Formula	Space group	Method	Electron effective mass [m_e]
monoclinic ThS3	#11	r2SCAN+rVV10	0.89
tokyoite (Ba2MnV2O9H)	-	r2SCAN+U	6.00
orthorhombic FrSrB3H12	#18	DFT-r2SCAN	0.76
orthorhombic Ag2CsI3	#62	r2SCAN+rVV10	0.32
orthorhombic MnMg3O4	#65	r2SCAN+U	0.36
monoclinic VNp2Li2S6	#12	DFT-r2SCAN	10.00
orthorhombic Y2SrSe4	#63	r2SCAN+rVV10	0.52
monoclinic Mn2Ac2S5	#12	DFT-r2SCAN	0.65